DFT results

r2SCAN gives Cd5S4Se (Cm) (+4.5% uniaxial strain along [010], other dimensions held) a theoretical band gap of 1.25 eV.

HISS gives Ti2Se (#194) (at the lattice parameters of Zr2Se) a lowest optical phonon at the zone centre (negative if imaginary) of 72.26 cm⁻¹.

r2SCAN+rVV10 gives BaAgSn3 (I4mm) a volume of 28.5 Å³/atom.

MACE-MPA-0 (machine-learned potential) predicts that Sr2FeO2F2 (I4/mmm) has a lowest optical phonon at the zone centre (negative if imaginary) of 103.2 cm⁻¹.

r2SCAN gives Rh2Cu3 (#166) a volume of 13.4 Å³/atom.

PET-OMat-S (machine-learned potential) gives Ca4NiPt3Ga2 (Cm) a volume of 21.2 Å³/atom.

r2SCAN predicts that In3Al2AsSb4 (#160) (under 0.5 GPa) has a change in volume of -0.973 %.

r2SCAN predicts that Ca4TeSe3 (Pm-3m) has a formation energy of -2.19 eV/atom.